DFT results

compound  space group  case  functional  result
LuAu2Si2  I4/mmm  -  HSE06  near-Fermi-level density of states (DOS, window half-width ≈ 0.2 eV) 0.173 states/eV per atom
GeSnO3  R-3c  -  r2SCAN  calculated bandgap 2.65 eV
Mo6BGe2  P-31m  -  PBEsol  atomic volume 16.0 Å^3/atom
NaLiSe  P4/nmm  -  LDA  E_f -1.20 eV per atom
ordered AlP0.25As0.75  P-4m2  biaxially strained by +3% in the (001) plane, cell otherwise fixed  PBEsol+D3(BJ)  strain energy 20.41 meV per atom; average in-plane stress (tensile positive) 4.745 GPa
Ca2HgSi  Fm-3m  -  HSE06  lowest zone-center optical phonon frequency (negative if imaginary) 80.75 cm^-1
silver aluminium diselenide  P-4m2  ε_biax = -0.75% in the (001) plane  PBEsol  strain energy 0.529 meV per atom; average in-plane stress (tensile positive) -0.455 GPa
GaBiS3  P2_1/m  -  r2SCAN  hole effective mass (harmonic mean over directions) 0.935 mₑ; largest normal-mode wavenumber at the simulation cell's Brillouin-zone center 343.7 cm^-1
La2Sn3SiSb2  Fmmm  -  PBEsol  calculated bandgap 0.00 eV
BaNiSn3  I4mm  ε_biax = -2% in the (001) plane  r2SCAN  lowest zone-center optical phonon frequency (negative if imaginary) 77.84 cm^-1
HfSe  P-6m2  -  PBEsol+SOC  atomic volume 18.7 Å^3/atom
Cd3SnSeTe3  P4/mmm  -  HSE06  calculated bandgap 0.00 eV